Computed values

According to r²SCAN, Sn at the Σ13 (431)[-111] symmetric tilt grain boundary in bcc Mo (one solute atom per 1.01 nm²) (remark: not checked against measurements) has a free surface segregation energy E<sub>seg</sub> (bulk Mo substitutional reference, as-cleaved solute site, exothermic negative) of -2.37 eV.